Computed values

amorphous In-Ga-O with In:Ga = 1:2, O atom (bonded to 1 In and 2 Ga; 3.93 Å from the defect) at an O vacancy holding one H (charge -1; as H on metal; the missing O was bonded to 3 Ga; nearest metals Ga at 1.6 Å, Ga at 2.1 Å, Ga at 2.9 Å, In at 3.1 Å and In at 3.4 Å) by LAK on r²SCAN geometries (remark: such values missed their lab check; a learned potential made the glass; metals trap two of the electrons, and in HSE06 such forms are almost never as stable as charge +1; includes a lasting rearrangement of the glass) → ¹⁷O C_Q 4.57 MHz
amorphous Ga-Zn-O with Ga:Zn = 5:1, O atom (bonded to 3 Ga at 1.82 to 1.96 Å), defect-free, quenched sample 4 by LAK on r²SCAN geometries (remark: such values missed their lab check; a learned potential made the glass) → ¹⁷O C_Q 5.70 MHz
amorphous In-Ga-O with In:Ga = 1:5, O atom (bonded to 3 Ga at 1.90 to 1.92 Å), defect-free, quenched sample 5 by LAK on r²SCAN geometries (remark: such values missed their lab check; a learned potential made the glass) → ¹⁷O C_Q 4.98 MHz
amorphous In-Ga-O with In:Ga = 2:1, O atom (bonded to 3 In and 1 Ga; 2.57 Å from the defect) at an O vacancy holding one H (charge -1; as H on metal; the missing O was bonded to 2 In and 1 Ga; nearest metals In at 1.6 Å, Ga at 1.8 Å, In at 2.2 Å, In at 3.5 Å and In at 3.5 Å) by HSE06 on r²SCAN geometries (remark: such values missed their lab check; a learned potential made the glass; it may ionize in a larger cell; metals trap two of the electrons, and in HSE06 such forms are almost never as stable as charge +1) → ¹⁷O C_Q -2.93 MHz
amorphous In-Zn oxide (In:Zn = 2:1), O atom (bonded to 1 In and 3 Zn; 3.63 Å from the defect) at an O vacancy with one H 2.7 Å away (charge -1; as H on metal; the missing O was bonded to 3 In and 1 Zn; the metals nearest to the vacant site are In at 1.5 Å, In at 2.1 Å, Zn at 2.2 Å, In at 2.4 Å and In at 3.7 Å) by HSE06 on r²SCAN geometries (remark: such values missed their lab check; a learned potential made the glass; it may ionize in a larger cell; metals trap two of the electrons, and in HSE06 such forms are almost never as stable as charge +1) → ¹⁷O C_Q 2.49 MHz
amorphous In-Ga-O with In:Ga = 3:1, O atom (bonded to 2 In and 2 Ga; 3.96 Å from the defect) at an O vacancy holding two H (charge 0; as two H on metals; the missing O was bonded to 3 In and 1 Ga; nearest metals Ga at 2.1 Å, In at 2.2 Å, In at 2.2 Å, In at 2.3 Å and In at 3.6 Å) by HSE06 on r²SCAN geometries (remark: such values missed their lab check; a learned potential made the glass) → ¹⁷O C_Q 0.90 MHz
amorphous In-Ga-O with In:Ga = 1:1, O atom (bonded to 3 In and 1 Ga; 3.18 Å from the defect) at an O vacancy (charge +2; the missing O was bonded to 3 In and 1 Ga; nearest metals In at 2.4 Å, In at 2.5 Å, Ga at 2.7 Å, In at 2.7 Å and Ga at 3.2 Å) by LAK on r²SCAN geometries (remark: such values missed their lab check; a learned potential made the glass; the structure isn't a minimum in HSE06) → ¹⁷O C_Q 2.90 MHz
amorphous InGaZnO_x (In/Ga/Zn molar ratio 2/1/3), O atom (bonded to 2 In and 1 Zn; 3.71 Å from the defect) at an O vacancy (charge +2; the missing O was bonded to 2 In and 1 Zn; nearest metals Zn at 2.3 Å, In at 2.3 Å, In at 2.8 Å, In at 3.1 Å and In at 3.2 Å) by DFT (r2SCAN) (remark: such values missed their lab check; a learned potential made the glass) → ¹⁷O C_Q 3.93 MHz, EFG tensor asymmetry 0.62
amorphous InGaZnO_x (In/Ga/Zn molar ratio 1/2/1), O atom (bonded to 3 Ga; to 3 Ga and 1 Zn without the defect; 2.93 Å from the defect) at interstitial H (charge -1; as H on metal; nearest metals Ga at 1.5 Å, Zn at 2.3 Å, Ga at 3.1 Å, Ga at 3.2 Å and Ga at 3.2 Å) by HSE06 on r²SCAN geometries (remark: such values missed their lab check; a learned potential made the glass; usually not the lowest form at this charge) → ¹⁷O C_Q 5.00 MHz
amorphous Ga-Zn-O with Ga:Zn = 2:1, O atom (bonded to 1 Ga and 2 Zn at 1.80 to 1.90 Å), defect-free, quenched sample 4 by LAK on r²SCAN geometries (remark: such values missed their lab check; a learned potential made the glass) → ¹⁷O C_Q 4.97 MHz